Calculated properties

formula, symmetry, system, method, remark, result
TiTaC, P3m1, -, PBEsol, -, average volume per atom 13.1 Å³ per atom
FeRuP2, C2, -, PBEsol, -, density of states N(E) averaged over approximately EF ± 0.4 eV 0.592 states/eV per atom; GH 61.39 GPa; isotropic Young's modulus in the Voigt–Reuss–Hill (VRH) scheme 168.5 GPa; energy relative to the composition-weighted average of RuP and FeP in their Immm forms 51.03 meV/atom; VRH Poisson's ratio 0.372; longitudinal acoustic velocity (polycrystalline average) 6.417 km s⁻¹
dipalladium silicide (Pd2Si), P31m, "tungsten-for-silicon substitution (site 2 of 2), sublattice concentration 1/9", HSE06, -, density of states N(E) averaged over approximately EF ± 0.4 eV 0.169 states/eV per atom
Sc2Mn2Ga2C, C2/m, "(010) surface, 8.2 Å film", HSE06, doubtful, E_vac − EF 3.47 eV
(010) CoNi2Te2 surface, Ibam, film 5.2 angstroms in thickness, HISS, -, E_vac − EF 4.86 eV
Hf3Ti2Se9Te, P3m1, "Ta substituting for Hf (site 1 of 3), 1 in 9", LDA, -, density of states N(E) averaged over approximately EF ± 0.4 eV 0.331 states/eV per atom
Sn2GeSi, Ama2, "(010) surface, 12.1 Å film, hydrogen-capped", HSE06, -, theoretical band gap 0.65 eV
Fe4MoPt, F-43m, "neutral vacant molybdenum site, 24-atom simulation cell", r2SCAN, doubtful, density of states N(E) averaged over approximately EF ± 0.4 eV 0.662 states/eV per atom; near-EF spin polarization -26.49 %; total spin magnetic moment of the cell 37.55 Bohr magnetons; maximum site-projected spin moment 2.710 Bohr magnetons
W2TiSi2C5, R3m, "Ge substituting for Si (site 2 of 2), 1 in 8", PBEsol, -, ΔE_sub 1.20 eV
GeSbV, -, "(100)-oriented slab, thickness ≈ 7 Å, indices referred to the ordered cell", PBEsol+DMFT, -, theoretical band gap 0.00 eV
CaIn5O8, F-43m, "Zn substituting for In (4-fold site), 1 in 20", PET-MAD-S 1.6 (machine-learned potential), -, ΔE_sub -1.11 eV
Ag2HgS4Si, I-42m, -, HSEsol, -, theoretical largest eigenvalue gap in the neighborhood of the Fermi level 1.554 eV; theoretical energy of the lowest unoccupied state relative to the highest occupied state 1.554 eV
HgZn2Te3, I-4m2, "(100) surface, 4.4 Å film", r2SCAN, -, surface energy per unit area 0.21 J/m²
(110) AuBa2P surface, Fm-3m, film 8.3 angstroms in thickness, PET-MAD-S 1.6+D3(BJ) (machine-learned potential), -, surface energy per unit area 0.73 J/m²
(11-20) NiSb2Sn surface, P3m1, film 4.1 angstroms in thickness, PBEsol, -, avg. NN distance rNN 2.512 Å; vertical distance between the film's topmost and bottommost nuclei 3.337 Å; minimum nearest-neighbour distance 2.449 Å
DyCuSb2, P4/nmm, -, HSE06, -, theoretical band gap 0.00 eV
TiHfCN, P4mm, -, PBEsol, -, density of states N(E) averaged over approximately EF ± 0.4 eV 0.288 states/eV per atom
Ta5Nb, R-3m, -, r2SCAN, -, "density of states N(E) averaged over approximately EF ± 0.4 eV 0.963 states/eV per atom; mixing enthalpy (reference states: Nb and Ta, both in space group Fd-3m) -10.20 meV/atom"
(11-20) AlS2Sn surface, R-3m, film 3.5 angstroms in thickness, r2SCAN, -, avg. NN distance rNN 2.413 Å; vertical distance between the film's topmost and bottommost nuclei 2.254 Å; minimum nearest-neighbour distance 2.260 Å
Ba3O9Ru2Zn, P-3m1, -, r2SCAN, -, a-axis length 5.679 Å; cell length c 6.961 Å; volumetric mass density 7.033 g/cm^3; avg. NN distance rNN 2.132 Å; mean bond length at the Ru site for 6-fold coordination 1.961 Å
(0001) Al2Pt3 surface, P63/mmc, film 6.5 angstroms in thickness, PET-OMat-S (machine-learned potential), -, surface energy per unit area 0.78 J/m²
Pt4W, I4/m, -, r2SCAN, -, average volume per atom 15.2 Å³ per atom
B6MoZr2, P6/mmm, -, HSE06, doubtful: it includes the strain energy of another functional's geometry, ΔHf -0.82 eV atom⁻¹
(11-20) Al2IrLa surface, R3m, film 4.4 angstroms in thickness, PBEsol, -, theoretical band gap 0.00 eV
Co2Fe7Ge2Mn5, Pm, -, r2SCAN, -, magnetic moment per atom 2.20 μB/atom
(10-10) HfPo surface, P63/mmc, film 6.4 angstroms in thickness, HSE06, -, ionization potential (IP) 3.89 eV
K2P3, Fddd, "neutral K vacancy (10-fold site), 40-atom cell, K-rich", r²SCAN+D4, -, ΔEf 2.35 eV
(110) AlY2Zn surface, Fm-3m, film 10.0 angstroms in thickness, vdW-DF-C09, -, density of states N(E) averaged over approximately EF ± 0.2 eV 0.928 states/eV per atom
Hf3Pt2Se10, C2/m, "two-dimensional crystal, layer number N = 1", GAM, -, theoretical lowest direct band-gap energy E_dir 0.831 eV
PdTi3, Pm-3n, "gold-for-palladium substitution, sublattice concentration 1/8", r2SCAN, -, density of states N(E) averaged over approximately EF ± 0.4 eV 1.220 states/eV per atom
Ge2La2Ni3PtSi2, I212121, -, HSE06, -, average volume per atom 16.9 Å³ per atom
(11-20) C2N2TaZr3 surface, R-3m, film 6.4 angstroms in thickness, PBEsol, -, theoretical band gap 0.00 eV